Calculated properties

Heusler FeCo2Ga, (110)-oriented surface, 6.0 Å film; r2SCAN; density of states within about 0.2 eV of the Fermi energy 0.527 states/eV per atom; spin polarization near EF -27.94 %; max. atomic spin moment ms 3.104 μ_B
BaGaP2O8 (space group C2/m); r2SCAN; a-axis length 8.112 Å; lattice parameter b 5.169 Å; length of lattice vector c 7.779 Å